Calculated properties

When a-SiO2/largely crystalline HfO2 with a layer of (Ca,Po)O_x, Ca:Po = 50:50 is calculated with r2SCAN (remark: a learned potential made the glass), the added thickness is 2.600 Å and the energy per cation from its crystalline oxide is -0.422 eV.
We ran r2SCAN on a-SiO2/largely crystalline HfO2 with a layer of (Po,Ra)O_x, Po:Ra = 75:25 (remark: a learned potential made the glass) and found that its added thickness is 3.337 Å.